DFT results

BLYP run on Ti3Co5B2 in P4/mbm, neutral Ti monovacancy (VTi) (8-fold site), 40 atoms/cell finished: density of states N(E) averaged over approximately EF ± 0.4 eV = 0.651 states/eV per atom
mBEEF run on W2Mo5C7 in P-6m2 finished: density of states N(E) averaged over approximately EF ± 0.4 eV = 0.206 states/eV per atom
PBEsol run on ZrCl, neutral Cl vacancy in a sheet, 36-atom cell finished: density of states N(E) averaged over approximately EF ± 0.4 eV = 0.507 states/eV per atom
HSE06 run on CoGa5 in I4/mcm, neutral Co monovacancy (VCo), 24 atoms/cell finished: density of states N(E) averaged over approximately EF ± 0.4 eV = 0.271 states/eV per atom
LDA run on Zr2InSn in P4/mmm finished: density of states N(E) averaged over approximately EF ± 0.4 eV = 0.585 states/eV per atom
HSE06 run on Nb3AsTe3 in P63/m, Sn substituting for As, 1 in 6 finished: density of states N(E) averaged over approximately EF ± 0.4 eV = 0.300 states/eV per atom
HSE03 run on Sr2MgAu4Ge3 in P-4m2 finished: density of states N(E) averaged over approximately EF ± 0.4 eV = 0.359 states/eV per atom
BLYP run on MoAl4 in Cm finished: density of states N(E) averaged over approximately EF ± 0.4 eV = 0.355 states/eV per atom